First-principles data

Q: What does HISS give for HfZrS2Se2 (space group Pm) (remark: doubtful)?
A: The conduction-band effective mass is 0.60 m_e.

Q: What does TASK give for Tl$_{2}$ZrBr$_{6}$ (space group R-3, no. 148)?
A: The conduction-band effective mass is 1.80 m_e.

Task: estimate the r2SCAN+D3(BJ) result for demicheleite-(Cl) (bismuth sulfochloride).
Answer: conduction-band effective mass 0.67 m_e

Task: estimate the sX-LDA result for KSnH (space group P2$_{1}$/m, no. 11).
Answer: conduction-band effective mass 0.13 m_e

Q: What does HSE06 give for Ca2Pb2TeS3 (space group I4/mmm)?
A: The conduction-band effective mass is 0.18 m_e.

Q: What does rVV10 give for K$_{2}$Cu$_{2}$SiC$_{3}$ (space group I4mm, no. 107)?
A: The conduction-band effective mass is 0.47 m_e.

Task: estimate the r²SCAN result for KAl2NbO6 (space group C2/c) (remark: doubtful).
Answer: conduction-band effective mass 1.03 m_e

Task: estimate the v2-sregTM result for a 2D slab of AgBSe$_{2}$ (space group P-1, no. 2) (2L).
Answer: conduction-band effective mass 0.46 m_e

Q: What does r²SCAN give for GaAl$_{3}$As$_{3}$Sb (space group P3m1, no. 156)?
A: The conduction-band effective mass is 0.12 m_e.

Task: estimate the r²SCAN result for Cu4Hg2Si2S4Te3Se (space group P1).
Answer: conduction-band effective mass 0.11 m_e

Task: estimate the PBEsol result for Al$_{3}$InGa$_{6}$P$_{10}$ (space group P1, no. 1) (remark: doubtful).
Answer: conduction-band effective mass 0.36 m_e

Q: What does PBEsol give for Li5CuSb2S8 (space group P1) (remark: doubtful)?
A: The conduction-band effective mass is 0.42 m_e.

Q: What does r²SCAN give for Pb$_{6}$Te$_{3}$SeS$_{2}$ (space group Pmmm, no. 47) (remark: doubtful)?
A: The conduction-band effective mass is 0.18 m_e.

Q: What does r²SCAN give for Ba3La4O9 (space group R3)?
A: The conduction-band effective mass is 0.65 m_e.

Task: estimate the LDA result for Ge$_{2}$Bi$_{2}$Se$_{5}$ (space group P-3m1, no. 164).
Answer: conduction-band effective mass 0.14 m_e

Task: estimate the HSE06 result for ZnAl$_{4}$As$_{4}$Se (space group R3m, no. 160).
Answer: conduction-band effective mass 0.33 m_e